Calculated properties

[r2SCAN] Ca2IrPd3Sb4 in P-4m2: theoretical density = 8.02 g/cm^3
[r2SCAN] cubic NpGe₃ in Pm3̄m, #221: theoretical density = 9.82 g/cm^3
[r2SCAN+U] triclinic SrCeEuNbO₆ in P1̄, #2: theoretical density = 6.41 g/cm^3
[r2SCAN] cubic Fe₂MnSb in Fm3̄m, #225: theoretical density = 8.59 g/cm^3
[r2SCAN+U] cubic BaMnF₆ in Fm3̄m, #225: theoretical density = 3.01 g/cm^3 [lab value: BaMnF6 (BaGeF6 type, R-3m): density = 4.58 g/cm³ (X-ray density)]
[r2SCAN] cubic Gd₂Bi₂O₇ in Fd3̄m, #227: theoretical density = 8.65 g/cm^3
[r2SCAN] hexagonal Lu₅Rh₃ in P6₃/mcm, #193: theoretical density = 11.4 g/cm^3
[r2SCAN] CaSnO3 in R-3c: theoretical density = 5.48 g/cm^3 [lab value: CaSnO3 (perovskite type, Pnma): density = 5.572 g/cm³ (X-ray cell volume)]
[r2SCAN] tetragonal BaSO₄ in I4₁/amd, #141: theoretical density = 4.48 g/cm^3 [lab value: BaSO4 (barite, Pnma): density = 4.4 g/cm³ (from specific gravity)]
[r2SCAN+rVV10] orthorhombic BaAsS₃ in Pna2₁, #33: theoretical density = 3.90 g/cm^3
[r2SCAN+rVV10] bischofite (MgCl₂·6H₂O): theoretical density = 1.67 g/cm^3 [lab value: density = 1.56 g/cm³ (bischofite)]
[r2SCAN] SrLaScO4 in Cmc21: theoretical density = 5.40 g/cm^3
[r2SCAN] monoclinic CuZrF₆ in C2/m, #12: theoretical density = 3.52 g/cm^3
[r2SCAN] monoclinic PdCu₂Ga₂ in C2/m, #12: theoretical density = 9.21 g/cm^3
[r2SCAN] monoclinic BiGa₂AlO₆ in C2/c, #15: theoretical density = 5.79 g/cm^3
[r2SCAN] tetragonal BaPdAuGa₂ in P4/nmm, #129: theoretical density = 8.74 g/cm^3